compound  space group  case  theory  remark  CBM effective mass [m_e]  expt.
Ca$_{2}$MnS$_{3}$  P$\bar{3}$m1, No. 164  -  r2SCAN  not the ground state  0.49  -
Mg$_{2}$SnO$_{4}$  C2/m, No. 12  ε = +1.5% along [100], all other strain components zero  LDA  -  0.29  -
LuAlH6  R-3m  at 4 GPa  PBEsol  doubtful  0.26  -
GeFBr  P2$_{1}$/m, No. 11  -  rVV10  -  0.33  -
InAl$_{5}$P$_{2}$As$_{4}$  P3m1, No. 156  -  MS1  -  0.35  -
CaPb$_{2}$Te$_{3}$  Immm, No. 71  -0.5% [010] uniaxial strain  TASK  doubtful  0.18  -
Pb$_{4}$GaTaO$_{8}$  Cmmm, No. 65  in the Ba$_{4}$GaTaO$_{8}$ lattice  MS0  -  0.46  -
Ti$_{2}$Au$_{2}$AlTl  P$\bar{4}$m2, No. 115  -  r2SCAN  doubtful  0.74  -
C$_{2}$N$_{2}$Se  Pbca, No. 61  in the C$_{2}$N$_{2}$S lattice  LDA  -  1.58  -
C$_{18}$H$_{10}$Cl$_{2}$N$_{2}$  P2$_{1}$/c, No. 14  -  PBEsol+D3(BJ)  doubtful  4.04  -
Y$_{4}$Ti$_{3}$O$_{12}$  R$\bar{3}$, No. 148  -  WC  -  1.62  -
ordered Mg$_{0.25}$Zn$_{0.75}$Se  P$\bar{4}$3m, No. 215  -  PBEsol  -  0.11  -
CaPbTi2O6  Amm2  -  mBJ  -  1.03  -
InGaAl8As4P6  Pm  +1.5% biaxial strain in (001), no Poisson relaxation  TASK  doubtful  0.34  -
WMoS3Se  -  sheet, +1% uniaxial strain in its plane, at right angles to a shortest lattice vector  revTPSS  -  0.39  -
Pb$_{2}$SnMg$_{2}$Se$_{5}$  I4mm, No. 107  -  PBEsol  -  0.11  -
Ga$_{4}$AlBP$_{4}$Sb$_{2}$  Cm, No. 8  in the Ga$_{4}$AlBAs$_{4}$Sb$_{2}$ lattice  r2SCAN+SOC  -  0.10  -
C$_{3}$H$_{5}$ClN$_{2}$Se  P2$_{1}$/c, No. 14  -  HSE06+D3  -  2.28  -
Pb2NbIrO6  Fm-3m  -  HSE06  -  0.28  -
Zn$_{4}$O$_{3}$S  I$\bar{4}$2m, No. 121  +1.6% [110] uniaxial strain  r2SCAN  -  0.18  -
W$_{3}$CrO$_{12}$  Cm, No. 8  P = 10 GPa  PBEsol  doubtful  0.45  -
C$_{12}$H$_{16}$NiO$_{2}$S$_{8}$  P$\bar{1}$, No. 2  P = 4 GPa  vdW-DF3-opt2  -  1.63  -
KTaO$_{3}$  Pm$\bar{3}$m, No. 221  -  r2SCAN  -  0.42  electron mass 0.5 m_e (density-of-states, degenerate n-type, Schottky barrier tunnelling)
C6H11F6N2P  P21/c  at 2 GPa  r2SCAN+D3(BJ)  doubtful: two programs disagree under rVV10  3.43  -